DFT results

| Crystal | System | Method | Total iron spin population [electrons] | Total gallium spin population [electrons] | Total germanium spin population [electrons] | Total nitrogen spin population [electrons] |
|---|---|---|---|---|---|---|
| wurtzite gallium nitride | Fe substitutional on Ga next to a Ge substitutional on Ga (Fe_Ga–Ge_Ga), net charge 0, spin quantum number 2, approx. C1 local symmetry | DD-PBE0 on HSE06 geometries | 3.60 | 0.08 | 0.01 | 0.32 |